crystal	space group	system	theory	remark	specific surface energy [J/m^2]
Li2 Nb1 O3	C2/m	(010) slab, 4.4 Å film	HSE12+SOC	doubtful: it includes the strain energy of another functional's geometry	1.87
F8 Zn2 Zr1	C2/m	(110) slab, 11.2 Å film	DFT (LDA)	doubtful: it includes the strain energy of another functional's geometry	0.90
Pt2 Ta1	Cmcm	(001) slab, 11.8 Å film	MS-PBEl	doubtful: it includes the strain energy of another functional's geometry	1.93
ordered Mg0.4Zn0.6Se0.4Te0.6	R3m	(11-20) slab, 4.3 Å film	DFT-r2SCAN	-	0.29
Mo1 Ta1 W2	Immm	(010) slab, 6.7 Å film	EAM (force field)	-	2.34
Co1 Cr1 P2	P21/m	(001) slab, 11.6 Å film	DFT (LDA)	doubtful: it includes the strain energy of another functional's geometry	2.32
Ga1 Pd1 Ru1 Zr1	I-4m2	(100) slab, 8.4 Å film	HSEsol	doubtful: it includes the strain energy of another functional's geometry	2.21
Ag3 Pt1	C2/m	(010) slab, 4.2 Å film	r²SCAN+SOC	doubtful: it includes the strain energy of another functional's geometry	1.35